Calculated properties

DFT-r2SCAN predicts that a Zn atom (with a share of the trapped electrons; neighbours O at 2.08, 2.08, 2.08 and 2.30 Å; nearest metal Zn at 2.53 Å; 1.79 Å from the defect) at an O vacancy holding one H (charge -1; as H on metal; the missing O was bonded to 3 In and 1 Zn; nearest metals Zn at 1.5 Å, Zn at 1.7 Å, Zn at 1.8 Å, Zn at 2.4 Å and Zn at 3.2 Å) in glassy InGaZnO4 (remark: a learned potential made the glass; metals trap two of the electrons, and in HSE06 such forms are almost never as stable as charge +1; includes a lasting rearrangement of the glass) has a gain ΔN_s in sphere-integrated s-state occupation, referenced to the same atom in the defect-free system of 0.07.